DFT results

We ran transition-state theory on rev-vdW-DF2//r2SCAN+rVV10 (no better than guessing on published processes) on the initial uptake of tetrakis(tert-butoxo)hafnium after the inhibitor butanal (100 Pa; a layer with a one-molecule gap in each cell wherever it stays) on bare W(110) vs. amorphous Si₃N₄ (4.3 nm⁻² NH₂, 4.3 nm⁻² NH) (p_precursor = 10 Pa) (remark: this method missed its lab check on sticking probabilities; first steps on ideal surfaces, not a film's selectivity; one patch of a glass that a learned potential made; the slab has a lower form; this approach missed its lab check on selectivity; uptake on W(110) may be too high) and found that its log10 of the uptake rate on W(110) over that on Si3N4 (150 °C) is -7.3, its log10 of the uptake rate on W(110) over that on Si3N4 (250 °C) is -6.0 and its log10 of the uptake rate on W(110) over that on Si3N4 (350 °C) is -5.1. We ran CCSD(T)//ωB97X-D3(BJ) on the gas-phase oxidative addition of N₂H₄ to Ru(CO)₃ to form Ru(NH₂)₂(CO)₃ (remark: the same calculation in ωB97M-V missed its lab check on transition metals' reaction enthalpies) and found that its reaction enthalpy at 298 K is -244.9 kJ/mol. When the isolated neutral As–Hf diatomic system (lowest electronic state found, head-on collision, vs. center-of-mass energy) is calculated with scalar-relativistic Hartree-Fock (remark: not checked against measurements; lacks spin-orbit coupling, which matters here), the distance of closest approach (at 1 eV) is 2.025 Å, the distance of closest approach (at 3 eV) is 1.899 Å, the distance of closest approach (at 10 eV) is 1.687 Å, the distance of closest approach (at 30 eV) is 1.434 Å and the distance of closest approach (at 100 eV) is 1.143 Å. We ran rev-vdW-DF2 on CCHCHCHC adsorbed on the Mo(110) surface precovered with 10.7 × 10^14 O atoms/cm² (A = 1.12 nm²) (remark: the layer rearranges into a higher form than its reference, and a lower one may exist; the layer has a lower arrangement that the search missed) and found that its net Bader charge on the adsorbate is -1.77 e, its work function change on adsorption is -0.48 eV and its highest harmonic wavenumber of the adsorbate is 3087 cm-1. When the removal of one neutral bromine atom from a free, rearranged CHFBr₂⁺ ion to leave CHFBr⁺ is calculated with ωB97M-V//ωB97X-D3(BJ) (remark: not checked against measurements), the dissociation energy at 0 K is 0.66 eV. We ran DFT-PBEsol on HfO₂:Ba (Pca2₁, 9.38% cation-site substitution, 4.69% of O sites vacant for charge balance) (zero pressure, single Hf₂₉Ba₃O₆₁ SQS realization, uniform (no nucleation or domain walls) switching via Pbcm with through-plane O displacement past the cations) (remark: the same calculation in r2SCAN+rVV10 missed its lab check; a more distorted form of the stress-free polar phase is lower; includes an atom's hop to another site; real films switch at far lower fields) and found that its intrinsic coercive field from the path's steepest slope (forward) is 18.0 MV/cm and its intrinsic coercive field from the path's steepest slope (backward) is 18.5 MV/cm. We ran r2SCAN on r2SCAN+rVV10 geometries on intact adsorbed SiBr4 on bare Pnma-NiSi(010) (shortest cell edge along b) (adsorption density 0.89 nm⁻²) (remark: the thin slab distorts; the surface is metastable, as it has a lower form; at best metastable, as a reacted form is lower) and found that its work function with the adsorbate is 4.17 eV. We ran r2SCAN with HSE06 band edges on tin substituting for cadmium (Sn_Cd) in zinc-blende CdS (optimal growth conditions for doping, Sn at -0.47 eV and Cd at -1.11 eV on a chemical-potential scale where the pure elements are 0) (remark: not checked against measurements) and found that its formation energy with Fermi level at valence band top (charge +2) is -1.90 eV and its formation energy with Fermi level at valence band top (charge 0) is 1.02 eV. We ran transition-state theory on r2SCAN+rVV10 on the reaction F* + HfCl4 → Cl* + HfFCl3 on amorphous SiO₂ surface with 4.1 F atoms per nm² (1.45 nm² periodic slab, gas held at 10 Pa) (remark: this method missed its lab check on sticking probabilities; an unconfirmed saddle; one patch of a glass that a learned potential made; the slab has a lower form; with estimated vibrations) and found that its log10 of the net rate per site in s⁻¹, ignoring competing reactions (150 °C) is -5.5, its log10 of the net rate per site in s⁻¹, ignoring competing reactions (250 °C) is -4.6, its log10 of the net rate per site in s⁻¹, ignoring competing reactions (350 °C) is -3.8 and its log10 of the net rate per site in s⁻¹, ignoring competing reactions (450 °C) is -3.3. We ran transition-state theory with Eckart tunneling on ωB97M-V//ωB97X-D3(BJ) on the addition VOCl₃(g) + CH₃OH(g) → V(CH₃O)(OH)Cl₃(g) (remark: not checked against measurements; may be far slower at low pressure) and found that its log10 of the rate constant in cm³ molecule⁻¹ s⁻¹ (100 °C, high-pressure limit) is -31.8, its log10 of the rate constant in cm³ molecule⁻¹ s⁻¹ (200 °C, high-pressure limit) is -28.2, its log10 of the rate constant in cm³ molecule⁻¹ s⁻¹ (300 °C, high-pressure limit) is -25.8 and its log10 of the rate constant in cm³ molecule⁻¹ s⁻¹ (400 °C, high-pressure limit) is -24.0. We ran ωB97M(2)//PBE0-D3(BJ) on the gas-phase reaction Rh(allyl)3 → Rh(allyl)2 + allyl (remark: not checked against measurements; far from the other functionals) and found that its bond dissociation enthalpy at 298 K is 242.4 kJ/mol. When one Co adatom on Co(0001) with substitutional Ag at x = 0.25 in the first atomic layer is calculated with RPBE (remark: the added element's arrangement is assumed), the distance to the nearest Co atom (at its lowest site) is 2.31 Å, the height above the clean surface's outermost atom (at its lowest site) is 0.94 Å, the Bader charge (at its lowest site) is 0.04 e and the magnitude of its Hirshfeld spin moment (at its lowest site) is 2.12 μB.